Task: estimate the r²SCAN result for Ga substituting for Zn in Cd3ZnTe4 (P-43m) (1 in 4) (remark: doubtful).
Answer: net spin magnetic moment per cell 0.499 μ_B and largest local spin magnetic moment μ$_{spin}$ 0.122 μ_B

Task: estimate the PBE result for Al substituting for Ge in GeSi2O6 (C2) (1 in 4).
Answer: net spin magnetic moment per cell 0.999 μ_B and largest local spin magnetic moment μ$_{spin}$ 0.154 μ_B

Q: What does PBEsol give for Cl substituting for S in antifluorite Li2S (Fm-3m) (5% Cl) (remark: doubtful)?
A: The net spin magnetic moment per cell is 0.112 μ_B and the largest local spin magnetic moment μ$_{spin}$ is 0.001 μ_B.

Task: estimate the PBE result for Sb$_{\mathrm{Ni}}$ (site 2 of 2) in TiHfNi$_{2}$O$_{6}$ (R3) (1 of 8 replaced) (remark: doubtful).
Answer: net spin magnetic moment per cell 13 μ_B